Computed values

According to r2SCAN+rVV10, Sn2ZrSe4 [C2/m] has a formation energy of -0.91 eV/atom.
At the r2SCAN+rVV10 level, RbTiO10N3 [P21/c] shows a formation energy of -1.16 eV/atom.
According to vdW-DF-cx, TcTe2 [C2/m] has a formation energy of -0.16 eV/atom.
According to HSE06, ZnMgS2 [R3m] has a formation energy of -1.26 eV/atom.